Simulation summary

formula	space group	case	theory	calculated minimum direct band gap [eV]
monoclinic aluminum phosphate (AlPO₄)	#4	-	PBE0@PBE	8.142
trigonal MgCdSe₂	#156	-	PBE0@PBE	2.811
tetragonal GeTi₃O₈	#115	at the lattice parameters of HfTi₃O₈	PBEsol	2.205
Al5GaSb6	P31m	-	HSE06@PBE	1.385